Simulation summary

optB88-vdW predicts that Ti3HfCN3 [R3m] (remark: doubtful: it includes the strain energy of another functional's geometry) has a ΔH<sub>f</sub> of -1.89 eV atom⁻¹.

r2SCAN+rVV10 gives WAs2 [I4/mmm] (remark: doubtful: it includes the strain energy of another functional's geometry) a ΔH<sub>f</sub> of 0.27 eV atom⁻¹.

GGA-PBE predicts that AlIn<sub>5</sub>N<sub>6</sub> [Cm, #8] has a ΔH<sub>f</sub> of -0.09 eV atom⁻¹.

DFT-LDA predicts that WVS4 [P-6m2] (remark: doubtful) has a ΔH<sub>f</sub> of -1.05 eV atom⁻¹.

AM05 gives RuCoPtSi<sub>6</sub> [Imm2, #44] (remark: doubtful: it includes the strain energy of another functional's geometry) a ΔH<sub>f</sub> of -0.52 eV atom⁻¹.

PET-MAD-S 1.6 (machine-learned potential) gives LiInS<sub>2</sub> [P3m1, #156] a ΔH<sub>f</sub> of -1.07 eV atom⁻¹.

r²SCAN predicts that Li<sub>3</sub>Te<sub>4</sub>TaO<sub>12</sub> [P1, #1] (remark: doubtful: it includes the strain energy of another functional's geometry) has a ΔH<sub>f</sub> of -1.71 eV atom⁻¹.

SevenNet-l3i5 (machine-learned potential) gives Al<sub>4</sub>P<sub>3</sub>As [Amm2, #38] a ΔH<sub>f</sub> of -0.61 eV atom⁻¹.